First-principles data

[AuBr(H2O)3]²⁺ in aqueous solution, square-planar geometry, singlet state by ωB97M-V/SMD//B3LYP-D4 with no outer waters => HOMO eigenvalue -11.135 eV, LUMO energy level (E_LUMO, potentially a diffuse state) -3.207 eV, implicit solvation energy -1053.1 kJ/mol, dipole moment relative to the centre of mass 15.88 D
Pd/1H-WSe2 free-standing monolayer with two adjacent top-face Se monovacancies (one Pd atom), adsorption site on approach from below by r2SCAN+rVV10 => net atomic charge of Pd from Bader analysis 0.07 e, atomic moment of palladium by Hirshfeld analysis 0.00 μB, spin moment of the whole cell (N↑ − N↓) 0 μB, distance of closest approach between Pd and Se atoms 2.42 Å, distance of closest approach between Pd and W atoms 2.90 Å
alpha-Al2O3 (R-3c), interstitial C, net spin 0 μB at charge +4 and 1 μB at charge +3, in a metastable form at charge +3 by DD-r2SCAN (remark: the same atoms are lower as another defect; an unsure charge correction) => ΔQ (+4/+3) 2.78 amu^½ Å, maximum atomic displacement between charge states +4 and +3 0.28 Å
bare (0001) face of ruthenium, reaction HfCp(NMe2)3 → C11H22HfN3* + H* (by C-H scission; HfCp(NMe2)3 = (cyclopentadienyl)tris(dimethylamido)hafnium) at a full inhibitor layer of trimethoxy(propyl)silane (bound by Si(nPr)(OMe)3 → SiC6H15O3* + ½ H2; 1.9 per nm²), surface cell area 1.57 nm², p = 10 Pa by transition-state theory on optB88-vdW//r2SCAN+rVV10 (remark: not checked against measurements; an unconfirmed saddle; the inhibitors move aside, over an unknown barrier; with estimated vibrations) => Arrhenius activation energy of the surface reaction starting from the adsorbed state at 250 °C 1.67 eV, log10(k/s⁻¹) from the adsorbed state at 250 °C -7.7, common logarithm of the rate coefficient for the reverse process (per second) at 250 °C 9.2, lg of the reactive collision probability at the surface at 250 °C -18.5
loss of one H atom from adsorbed Ta(C2H5)I4 to the surface, forming Ta(C2H4)I4* and H*, on Al-terminated Al3Ta(110) by harmonic transition-state theory on optB88-vdW//rev-vdW-DF2 (remark: the same calculation in rev-vdW-DF2 missed its lab check on barriers) => decadic logarithm of the forward rate coefficient in s⁻¹ at 200 °C -1.4, decadic logarithm of the forward rate coefficient in s⁻¹ at 300 °C 1.0, decadic logarithm of the forward rate coefficient in s⁻¹ at 400 °C 2.7
c-Si, Tc_Si defect, charge +1, spin 1, about Td symmetry, nucleus: Si with 3 Si at 2.36 Å and 1 Tc at 2.42 Å, 2.42 Å from the atom with the most spin, mean of 4 alike by DD-PBE0 on HSE06 geometries (remark: not fully relaxed; the isotropic part lacks core polarization) => isotropic hyperfine interaction with the ²⁹Si nucleus 24.0 MHz, axial component b of the ²⁹Si hyperfine tensor (A∥ = a + 2b) 1.48 MHz
gaseous FeF(CO)3⁻, anion of: tricarbonylfluoroiron by ωB97M-V//ωB97X-D3(BJ) (remark: spin-contaminated) => spin degeneracy of the electronic ground state 3
tantalum-doped R3m InGaZnO4 with a dopant concentration of 1.4×10²¹ cm⁻³ (11.1% of the indium sites), crystal with separate Ga and Zn layers, neutral dopants in a periodic supercell, undoped r2SCAN lattice parameters, without SOC by HSE06 on r2SCAN geometries (remark: not checked against measurements; one dopant per cell can't show mixed charge states) => number of free electrons donated by each dopant atom 2